We ran DFT-r2SCAN on the lanthanum palladium zinc silicide LaPdZn2Si (space group #44) and found that its density of states N(E) averaged over approximately EF ± 0.2 eV is 0.469 states/eV per atom, its ħω_p (directional average) is 4.777 eV and its bulk resistivity × MFP, directional mean is 14.41 10⁻¹⁶ Ω m².